DFT results

Task: estimate the r2SCAN+rVV10 result for Ge(100)-(2×1), with one OH and one H on each dimer, and every OH on the same side of the row, after replacing 1.6 OH per nm² by F (1.28 nm² cell) (remark: this method missed its lab check on level shifts).
Answer: change in the vacuum level from the unmodified surface, with potentials aligned deep in the slab 0.53 eV

Q: What does r2SCAN+rVV10 give for the band of the O-H stretch of OH bonded to Ga (one mode per cell) at the reacting site after the step O-MoO2Cl* + H2O → O-MoO2(OH)* + HCl (earlier: MoO2Cl2 binds at O-H and loses Cl as HCl) on amorphous InGaZnO₄ surface carrying 6.9 × 10¹⁴ OH/cm² (A_cell = 1.2 nm²) (remark: not checked against measurements; one small patch, and a learned potential made the glass; the product may have lower forms)?
A: The absolute IR intensity A per cell (E-field perpendicular to the surface) is 14 km/mol.

Q: What does r2SCAN+rVV10 give for a surface Ru atom (bonded to H and 9 Ru, and to C of the adsorbate; level with the adsorbate-free surface's top heavy atom; one of 4 alike) beside intact adsorbed HfCp2Me2 on bare Ru(0001) slab (adsorbed at a surface density of 0.99 × 10¹⁴ per cm²) (remark: partly dissociated, with a bond stretched by over 18%)?
A: The length of the Ru–H bond is 1.92 angstrom, the shortest Ru-Ru bond distance is 2.58 angstrom, the longest Ru–Ru bond length is 2.74 angstrom and the surface–adsorbate Ru–C bond length is 2.34 angstrom.

Q: What does r2SCAN+rVV10 give for tetragonal (P42/nmc) HfO2 with Y on 6.25% of the cation sites and compensating vacancies on 1.56% of the O sites (clamped to the polar phase's (001) plane at 0% biaxial strain, in its own lowest orientation, one quasi-random Hf30Y2O63 cell) (remark: this method missed its lab check; the tetragonal cell is distorted, and is tetragonal only on average)?
A: The relative energy (polar Pca2_1 film = 0) is 46.0 meV per formula unit.